Calculated properties

an O vacancy near the interface of amorphous SiO2 on amorphous InGaZnO4, 2.2 Å into the amorphous InGaZnO4 from interface 2, total charge 0, reaction: the O vacancy + H2 → 2 H on its cations | r²SCAN+rVV10 + transition-state theory with a kT/h prefactor (remark: one path at one site in one model; an end point may not be fully relaxed; the products have a lower arrangement; not checked against measurements) | log10 of the ZPE-corrected reverse rate constant in s⁻¹ at 125 °C: -1.0 | log10 of the ZPE-corrected reverse rate constant in s⁻¹ at 400 °C: 4.9